Calculated properties

Calculations on B3 magnesium telluride with r²SCAN+rVV10 and r²SCAN yield a Fröhlich coupling constant α for holes of 1.26, a polaron binding energy E$_p$ (holes) of 46 meV, a polaron effective mass m$_p$* (holes) of 1.3 m₀ and an average ħω_LO of 36 meV.
With DFT (r2SCAN), we obtain for BaLa2F8 in C2/m a Fröhlich coupling constant α for holes of 13.0 and an average ħω_LO of 36 meV.
With DFT (r2SCAN), we obtain for BaMg$_3$TiN$_4$ in Cm a Fröhlich coupling constant α for holes of 2.23, a polaron binding energy E$_p$ (holes) of 130 meV, a polaron effective mass m$_p$* (holes) of 2.3 m₀ and an average ħω_LO of 56 meV.
Calculations on niobium dioxide in P2$_1$/c with DFT (r2SCAN) yield a Fröhlich coupling constant α for holes of 1.40, a polaron binding energy E$_p$ (holes) of 89 meV, a polaron effective mass m$_p$* (holes) of 2.8 m₀ and an average ħω_LO of 62 meV.